At the HSE06 level, SnCu3Ba4O9 (space group Pm-3n) shows a theoretical bandgap energy of 2.32 eV. At the r²SCAN level, HoCu2Ge2 (space group I4/mmm) shows an average volume per atom of 16.5 Å3/atom. At the r2SCAN+rVV10 level, Ag3Rb4Cl10 (space group I4/mmm) shows a light transmittance τv of a 10 nm layer of 91 %, a width of the energy range where the principal components of Re ε differ in sign of 0.08 eV and an absorptive part ε2 of the interband dielectric function averaged from 800 to 2500 nm of 8.1. According to r²SCAN, Pt2HfCa (space group P4/mmm) has a n(Hf 5d) per atom summed over filled states of 3.0, a Hf 5d-band center vs. EF (occupied states) of -3.58 eV, a n(Pt 5d) per atom summed over filled states of 9.1 and a Pt 5d-band center vs. EF (occupied states) of -3.63 eV. At the r²SCAN level, Ba2MgPt3Ga4 (space group P-4m2) shows a ρλ along the worst axis of 28.7 ×10⁻¹⁶ Ω m². According to r2SCAN+rVV10, GaCa4N (space group Cmcm) has a density ρ of 2.65 g/cc. At the r²SCAN level, Cu2IrSc6 (space group Immm) shows a first-neighbor distance r(Cu–Cu) of 2.27 Å, a nearest-neighbour Sc–Cu distance of 2.64 Å and a nearest-neighbour Sc–Ir distance of 2.73 Å. At the r²SCAN level, La3Hf (space group I4/mmm) shows a stiffness matrix element C11 of 54.5 GPa, a stiffness matrix element C12 of 22.8 GPa, a stiffness matrix element C13 of 29.0 GPa, a stiffness matrix element C33 of 58.9 GPa, a stiffness matrix element C44 of 28.8 GPa and a stiffness matrix element C66 of 25.9 GPa. At the r2SCAN+U+rVV10 shifted to the HSE06 gap level, MnCs2Br4Cl2 (space group I4/mmm) shows a static refractive index n(0) of 2.17, an ε_inf of 4.73, a refractive index at 589 nm of 2.26, a double refraction at long wavelengths of 0.263, a refractive-index anisotropy at 589 nm of 0.365 and an optical absorption edge at 1 μm⁻¹ (direct transitions only) of 1.40 eV. According to r²SCAN, W2Pd9Cu (space group P4/mmm) has an average volume per atom of 14.7 Å3/atom. According to r²SCAN, Sc3BO6 (space group Cmc21) has a CBM effective mass of 2.70 m_e. At the r²SCAN level, Bi2GaNi7As2 (space group I4/mmm) shows a Drude plasma frequency of 4.28 eV, a root-mean-square Fermi velocity of 5.42 ×10⁵ m/s, a ρ0 × λ of 15.9 ×10⁻¹⁶ Ω m², a lowest plasma frequency ωp of 2.52 eV, a largest intraband plasma frequency of 4.93 eV and a ρ × λ (best axis) of 12.2 ×10⁻¹⁶ Ω m². According to r2SCAN+rVV10, TcCs2Cl5F (space group I4mm) has a nearest-neighbour Tc–F distance of 1.94 Å, a nearest-neighbour Tc–Cl distance of 2.37 Å and a nearest-neighbour Cs–Cl distance of 3.54 Å. At the r2SCAN+rVV10 level, C13H11NNiO6 (space group P-1) shows an average Bader charge of N of -1.31 e, an average Bader charge of H of 0.28 e, an average Bader charge of Ni of 1.36 e, an average Bader charge of C of 0.33 e and an average Bader charge of O of -1.25 e. At the r2SCAN shifted to the HSE06 gap level, ErNaP2S6 (space group P-1) (remark: 4f levels left out) shows an optical absorption edge at 1 μm⁻¹ (direct transitions only) of 3.77 eV, a theoretical excess of the optical onset over the energy gap of 0.21 eV, an optical absorption edge at 10 μm⁻¹ (direct transitions only) of 4.22 eV, an α at 589 nm (direct transitions only) of 0.00 per μm and a theoretical maximum power conversion efficiency of a 0.5 μm thick solar cell from direct absorption of 0.4 %. According to r²SCAN, YbAgGa2 (space group Pnma) has a n(Ga 4s) per atom summed over filled states of 1.0, a Ga 4s-band center vs. EF (occupied states) of -6.61 eV, a n(Ga 4p) per atom summed over filled states of 2.2 and a Ga 4p-band center vs. EF (occupied states) of -2.95 eV.